Calculated properties

[HISS] Zn3S2Te in P3m1, (11-20) surface, 5.9 Å film: calculated lowest direct band-gap energy E_dir = 3.329 eV
[PBEsol] CrAu8 in I4/mmm, (110) surface, 12.2 Å film: net magnetic moment μ = 0.47 μB per atom
[r2SCAN] Bi2Sc2La2P in I4/mmm, no. 139, neutral V_La, periodic cell with 35 atoms: mean outward displacement of first-shell atoms from the defect site = -0.021 Å, greatest distance moved by any host atom = 0.275 Å
[PBEsol] InMgCa (001) surface in Pnma, no. 62, d_slab = 8.7 Å: surface energy = 0.84 J/m2
[r2SCAN] SrAuIn in Pnma: density of electronic states g(E) within roughly 0.4 eV on either side of the Fermi level = 0.463 states/eV per atom
[EAM (force field)] Ag5Pt4 in I4/mmm, no. 139: bulk elastic modulus = 153 GPa
[HSE06] CoAl2TeO8 in Cmmm: highest spin magnetic moment among all atomic sites = 0.818 μB
[PBEsol] CaBe2Ge2-type Ni2CeAs2 (100) surface, d_slab = 8.3 Å: density of electronic states g(E) within roughly 0.2 eV on either side of the Fermi level = 1.750 states/eV per atom
[PBEsol] Ta5TiC3 in R3, no. 146, Zr_Ta (site 2 of 3), 1 of 20 replaced: energy of substitution = 0.38 eV
[PBEsol+DMFT] GaZnIrTi (110) surface in F-43m, no. 216, d_slab = 6.5 Å: largest long-lived d-shell local moment in the paramagnetic state = 0.278 μB, largest instantaneous d-shell magnetic moment = 1.654 μB, quasiparticle mass enhancement = 1.148
[HSEsol] AlGa4Ni5 (110) surface in P4/mmm, no. 123, d_slab = 6.1 Å (remark: doubtful: it includes the strain energy of another functional's geometry): surface energy = 1.59 J/m2
[HSE06] Rh2B (001) surface in Pnnm, no. 58, d_slab = 4.7 Å: density of electronic states g(E) within roughly 0.2 eV on either side of the Fermi level = 0.803 states/eV per atom
[HSE06] K2Ag2TiSe4 in C222, neutral Ti-on-Ag antisite (site 2 of 2), 36-atom cell, from the pure elements (remark: doubtful: it includes the strain energy of another functional's geometry): formation energy = -1.15 eV
[r2SCAN] CdPb2S3 in Imm2, no. 44: E_form = -0.69 eV per atom
[r2SCAN] InAuSc (10-10) surface in P-62m, no. 189, d_slab = 11.0 Å: workfunction = 4.48 eV
[BEEF-vdW] Al2Cu3Au (001) surface in I4_1/amd, no. 141, d_slab = 5.7 Å (remark: doubtful): workfunction = 4.66 eV
[r2SCAN] Al3CuAg4 (110) surface in P2/m, no. 10, d_slab = 7.4 Å: calculated band gap = 0.00 eV
[PBEsol] Zn4AuHf in P6/mmm, no. 191, neutral V_Au, 36-atom cell, chemical potentials of the pure elements: formation energy = 1.91 eV
[r2SCAN] Rh2Al3 in P-3m1: density of electronic states g(E) within roughly 0.4 eV on either side of the Fermi level = 0.491 states/eV per atom
[r2SCAN] K2NiF4-type RuSr2O4 (001) surface, d_slab = 19.0 Å: density of electronic states g(E) within roughly 0.2 eV on either side of the Fermi level = 0.502 states/eV per atom
[r²SCAN+rVV10] CuNi2 (001) surface in C2/c, no. 15, d_slab = 8.1 Å: density of electronic states g(E) within roughly 0.2 eV on either side of the Fermi level = 1.058 states/eV per atom, spin polarization near the Fermi level = -69.10 %, highest spin magnetic moment among all atomic sites = 0.813 μB
[PBEsol] Al2SiS (110) surface in I-42d, no. 122, d_slab = 3.9 Å: surface energy = 0.63 J/m2
[r²SCAN+SOC] BaIr2BAs in I4mm, (100) surface, 7.9 Å film: workfunction = 3.80 eV
[r2SCAN] monoclinic NbAlO4, Ta_Al, 1 of 6 replaced: lattice parameter along the a axis = 12.25 Å, lattice constant b = 3.794 Å, lattice parameter c = 6.573 Å, ⟨d_NN⟩ (dopant site, 6-fold coordination) = 1.994 Å, volume change per atom = 3.108 %